1. Y₃MgPt₁₂ (P4/mmm): r²SCAN CIELAB lightness 80, color coordinate a* -4, color parameter b* -8, colour coordinate C* (CIELAB) 9
2. Ta₄GaGeC₂ (P6̄m2): r²SCAN occupation n_5d per Ta atom 3.9, normalized first moment of the occupied Ta 5d projected density of states about EF -3.67 eV, occupation n_4s per Ga atom 1.1, normalized first moment of the occupied Ga 4s projected density of states about EF -6.82 eV, occupation n_4p per Ga atom 2.2, normalized first moment of the occupied Ga 4p projected density of states about EF -3.31 eV
3. YMgRhIr (F4̄3m): r²SCAN average QTAIM atomic volume of Y 13.1 Å³, average QTAIM atomic volume of Mg 5.5 Å³, average QTAIM atomic volume of Rh 23.4 Å³, average QTAIM atomic volume of Ir 27.8 Å³
4. MgZr₃Zn₄ (I4/mmm): r²SCAN calculated bandgap 0.00 eV